Computed values

gaseous SiHClBrI, name: bromochloroiodosilane
functional: B2GP-PLYP-D3(BJ)//ωB97X-D3(BJ)
vertical ionization energy: 9.98 eV
adiabatic ionization energy: 9.69 eV

gaseous Ti(SiH3)4, name: tetrakis(silyl)titanium
functional: r2SCAN-D4//ωB97X-D3(BJ)
remark: not checked against measurements
vertical ionization energy: 8.47 eV
adiabatic ionization energy (the cation is rearranged): 5.42 eV
vertical electron affinity: 2.39 eV
adiabatic electron affinity: 2.80 eV
anion vertical detachment energy: 2.97 eV

gaseous Ga(OH), name: hydroxogallium
functional: ωB97M-V//ωB97X-D3(BJ)
remark: not checked against measurements
vertical ionization energy: 9.70 eV
adiabatic ionization energy: 9.63 eV

gaseous Ti(NEtMe)3, name: tris(ethylmethylamido)titanium
functional: PBE0-D3(BJ)//ωB97X-D3(BJ)
remark: not checked against measurements
vertical ionization energy: 5.79 eV
adiabatic ionization energy (the cation is rearranged): 5.21 eV
adiabatic electron affinity: 0.20 eV
anion vertical detachment energy: 0.56 eV